Within r²SCAN+rVV10, the reaction Si-H* + SiH2(NEt2)2 → Si-SiH2(NEt2)* + HNEt2 (ligand exchange on a hydrogen-ended surface) on Si(100)-(2×1), with one H on each dimer atom (1.18 nm² cell) (remark: not checked against measurements; a higher saddle may lie on the way; a lower path may exist; crowded by its periodic images; the by-product is still bonded; the saddle covers only part of the step; the saddle may be that of another motion) is found to have a reverse barrier (from the adsorbed products) of 0.26 eV.
Within rev-vdW-DF2//r²SCAN+rVV10, the reaction O-H* + SiMe2(NMe2)2 → O-SiMe2(NMe2)* + HNMe2 (first ligand exchange) on OH-covered a-SiO2 with 4.1 OH nm⁻² (lateral cell area of 1.45 nm²) (remark: r2SCAN+rVV10 missed its lab check on barriers; a higher saddle may lie on the way; one patch of a glass that a learned potential made; other bonds change too; the saddle covers only a later part of the step) is found to have a reverse barrier (from the adsorbed products) of 1.03 eV and an overall barrier (largest rise from any state to a later one, desorption included) of 0.77 eV.